DFT results

According to HSE06 hybrid DFT, C on O's site next to a vacancy of O in monoclinic HfO2 (space group P21/c) (remark: C_O–v_O(+8) may not be converged; shallow levels aren't counted) has a q$_{max}$ (most positive stable charge) of 8 e.